DFT results

[r²SCAN+rVV10] vacancy of Se beside a vacancy of Se in free-standing monolayer PdSe2 (pentagonal) (remark: such values missed their lab check): transition level above valence band (+1/0) = 0.07 eV, transition level below conduction band (+1/0) = 1.54 eV, transition level relative to the vacuum level (+1/0) = -5.54 eV, transition level above valence band (0/-1) = 1.32 eV, transition level below conduction band (0/-1) = 0.29 eV, transition level relative to the vacuum level (0/-1) = -4.29 eV
[LAK on r²SCAN geometries] amorphous In-Ga-Zn oxide (In:Ga:Zn = 3:1:1), O atom (bonded to 4 Zn; 2.81 Å from the defect) at an O vacancy holding two H (charge 0; as two H on metals; the missing O was bonded to 1 In and 3 Zn; nearest metals Zn at 1.9 Å, Zn at 2.1 Å, In at 2.1 Å, Zn at 2.8 Å and Zn at 3.3 Å) (remark: such values missed their lab check; a learned potential made the glass): quadrupole coupling C_Q of ¹⁷O = 0.55 MHz
[RPBE ΔSCF on r²SCAN+rVV10 geometries] bare (110) face of NiAl, surface Al atom (bonded to 6 Ni and 3 Al, and to N of the adsorbate; 0.2 Å above the adsorbate-free surface's top heavy atom) beside intact adsorbed SiH3(NMe2), coverage 1.08 per nm² (remark: its lab check passed, but had no case like this; its calibration, in a metal, may not carry over): core-level Al 2p3/2 binding energy (from the Fermi level, calibrated to one measured line) = 72.89 eV
[r²SCAN ΔSCF on r²SCAN+rVV10 geometries] amorphous SiO2 with 4.1 F per nm², N atom (bonded to 2 C, and to Si of the surface) of intact adsorbed pyridine, coverage 0.69 per nm² (remark: not checked against measurements; one small patch, and a learned potential made the glass; the surface is metastable, as it has a lower form): core-level N 1s binding-energy shift (relative to N bonded to 2 C in gaseous pyridine) = 1.62 eV, initial-state part of the N 1s shift (relative to N bonded to 2 C in gaseous pyridine) = 2.59 eV, final-state (screening) part of the N 1s shift (relative to N bonded to 2 C in gaseous pyridine) = -0.97 eV
[r2SCAN meta-GGA] CuAl2 [I4/mcm, No. 140], substitutional Zr impurity at the Cu site, rich limits set by the pure elements or spontaneous vacancies, ignoring other compounds (remark: not checked against measurements): solution energy (Cu-rich, Zr from bulk Zr) = 1.90 eV, solution energy (Al-rich, Zr from bulk Zr) = 1.41 eV
[RPBE//rev-vdW-DF2] elementary step Al(CH3)I2* + * → Al(CH3)I* + I* on Al3Ti(110) with Al termination (remark: this method puts whole depositions too far uphill): reaction energy (each species adsorbed separately) = -0.06 eV
[r²SCAN+rVV10] H2Se adsorbed on single-layer MoS2 without a substrate, coverage 0.72 per nm², intact: shortest nonbonded distance from adsorbate Se to surface S = 3.45 Å, largest change in Se-H bond length on adsorption = 0.004 Å
[binary-encounter-Bethe (BEB) theory on Hartree-Fock orbitals with an ωB97M-V threshold] gaseous Ru(acac), name: (acetylacetonato)ruthenium (remark: not checked against measurements; Hartree-Fock's electronic state may differ from DFT's; a ground state's spin is unsure): peak total electron-impact ionization cross section = 20.9 Å², electron energy at the peak of the ionization cross section = 79 eV
[r²SCAN with HSE06 band edges] YAl3N4 [Cm], Fe on Al's site, an ordered alloy, on the 2a site with 4 N neighbours at a mean 1.96 Å (remark: such peaks were too low in GaN; this method missed its lab check on levels): emission peak if radiative (hole capture at charge -1) = 1.69 eV
[DD-PBE0 on HSE06 geometries] β-Si3N4 [P63/m], P on Si's site next to a vacancy of N, charge -1, spin 1/2, on the N site with 3 Si at a mean 1.74 Å, about C1 symmetry, nucleus: Si with 4 N at 1.73 to 1.74 Å, 5.03 Å from the atom with the most spin (remark: this charge is never the stable one): net spin on the atom (in its Voronoi cell) = 0.014 electrons
[LAK on r²SCAN geometries] amorphous In-Ga-Zn oxide (In:Ga:Zn = 2:1:1), In atom (bonded to 6 O; 3.67 Å from the defect) at an O vacancy holding one H (charge +1; as H on metal; the missing O was bonded to 1 In, 1 Ga and 1 Zn; nearest metals Ga at 1.7 Å, Zn at 2.1 Å, In at 2.1 Å, In at 3.6 Å and In at 3.8 Å) (remark: such values missed their lab check, which had only other elements; a learned potential made the glass): quadrupole coupling C_Q of ¹¹⁵In = -109 MHz
[ωB97M-V/C-PCM//B3LYP-D4] aqueous cleavage of the Si-Si bond of SiH2(OH)-SiH2CH3 (a cluster model of carbon-doped silicon) by water, 3 further explicit waters, in pure water, direct path with no adduct (remark: this method missed its lab check): Gibbs energy barrier at 25 °C (largest rise from the reactants or any minimum reached first) = 137.4 kJ/mol, log10 of the Eyring rate per bond in s⁻¹ (25 °C, in pure water) = -11.3
[transition-state theory on r²SCAN+rVV10] pristine Mo(110), MoCl5 adsorbed on a full inhibitor layer of tris(dimethylamino)(methyl)silane (bound by SiMe(NMe2)3 → SiC5H15N2* + C2H6N*; 1.3 per nm²), less one molecule per cell,, 1.54 nm² cell (remark: not checked against measurements; with estimated vibrations): Arrhenius activation energy of molecular desorption (400 °C) = 7.08 eV, log10 of the prefactor of molecular desorption in s⁻¹ (400 °C) = 18.1, log10 of the rate constant of molecular desorption in s⁻¹ (250 °C) = -50.2, log10 of the rate constant of molecular desorption in s⁻¹ (400 °C) = -34.9, log10 of the rate constant of molecular desorption in s⁻¹ (550 °C) = -25.3
[B2GP-PLYP-D3(BJ)//ωB97X-D3(BJ)] gas-phase dissociative ionization e⁻ + 2-C4F8 → CF3CFCFCF2⁺ + F + 2 e⁻, parent molecule: (E)-octafluoro-2-butene (remark: this method's mean absolute error is over its lab check's limit): thermochemical threshold energy at 0 K = 13.17 eV
[PBEsol ΔSCF on r²SCAN geometries] InGaZnO4 [P2/m], vacancy of O next to a vacancy of O, Ga and Zn ordered in rows, charge +2, on the O site with 1 Zn at 1.98 Å and 3 In at 2.15 to 2.17 Å, atom: In with 4 O at 2.16 to 2.30 Å, 2.0 Å from the defect (remark: such values missed their lab check, which had only other elements): core-level In 3d binding-energy shift (relative to the same site in the perfect crystal) = 0.60 eV, core-level In 3d binding-energy shift (relative to the mean over In's sites in the perfect crystal) = 0.58 eV
[LC-ωPBE-D3(BJ)/SMD//B3LYP-D4] the aqueous reaction SiF3(OSiH3) + NH2OH → SiF3(ONH2) + SiH3(OH), undissociated molecules at 1 mol/L in pure water, no explicit solvent (remark: checked against only a few measurements): Gibbs energy of reaction at 25 °C = 24.5 kJ/mol